- β-lanthanum scandium borate: r2SCAN+U modulus of rigidity (G) 47 GPa, Young's modulus 129 GPa
- ZnAlBS4 (I-4): r2SCAN+rVV10 with the gap of HSE06, with independent particles largest principal refractive index at 1550 nm 2.29
- orthorhombic Y$_{2}$In$_{3}$ (Fdd2, orthorhombic): r2SCAN with the coupling to phonons Sommerfeld coefficient γ (r2SCAN, SOC-corrected where applicable) 11.75 mJ/(mol K²)
- KN5 (Cmcm), (310) surface: DFT-r2SCAN ionization energy 5.4 eV
- hexagonal Sr$_{3}$Ga (P6$_{3}$/m, hexagonal): DFT-r2SCAN bulk modulus B 18 GPa
- tetragonal BaLaBi (I4/mmm, tetragonal): DFT-PBEsol E$_{f}$ -0.8 eV per atom
- cubic Ag$_{3}$Sn$_{2}$Ge$_{3}$P$_{6}$ (I$\bar{4}$3m, cubic): DFT-HSE06 calculated lowest direct bandgap 0.53 eV
- trirutile LiFe$_{2}$F$_{6}$ (P4$_{2}$nm, tetragonal): r2SCAN+U crystal density 3.82 g/cm³, signed distance to the hull of all other phases (positive above) -6 meV/atom